Simulation summary

When a neutral N vacancy (2-fold site) in Cs2N3Br (P4/mbm) (24-atom cell, from the pure elements) is calculated with DFT-PBEsol, the formation energy is 0.82 eV.
We ran DFT (r2SCAN) on a substitutional Al impurity at the Ni site (Al_Ni) (site 5 of 5) in VNi12Sb3 (P4/mmm) (4.17% Al) and found that its lattice parameter a is 3.654 Å, its c-axis length is 14.77 Å, its average distance from the dopant site to its 12 nearest neighbors is 2.633 Å and its relative variation of the volume per atom is 1.343 %.
When S substituting for O (next to 1 P) in Y2VPO8 (I-4m2) (1 in 24) is calculated with GW (G₀W₀@r2SCAN), the calculated largest spacing between adjacent energy levels near the Fermi level is 5.179 eV and the calculated HOMO-LUMO gap is 5.179 eV.
We ran PBEsol+DMFT on In3TiSn2O6 (C2/m) and found that its maximum dynamically screened moment of a d shell in the paramagnetic state is 0.581 μ_B, its max. instantaneous d moment is 1.437 μ_B and its quasiparticle mass renormalisation is 1.759.
When a sheet of 1T-TiTe2 (P-3m1) (2 layers) is calculated with rev-vdW-DF2, the N(E) within ~0.2 eV of EF is 0.485 states/eV per atom.
We ran SevenNet-l3i5 (machine-learned potential) on a substitutional Cl impurity at the S site (Cl_S) (site 2 of 3) in W2S3Se (P1) (1 in 18) (remark: doubtful: it includes the strain energy of another functional's geometry) and found that its energy of substitution is 0.36 eV.
We ran r2SCAN+SOC on neutral interstitial Ba (Ba_i) in BaMg2Ag4Zn (R-3m) (32-atom cell) and found that its N(E) within ~0.4 eV of EF is 0.417 states/eV per atom.
We ran DFT (LDA) on a neutral Ni vacancy (8-fold site) in Sc2Ni3Sn2 (R3m) (28-atom cell) and found that its N(E) within ~0.4 eV of EF is 0.702 states/eV per atom.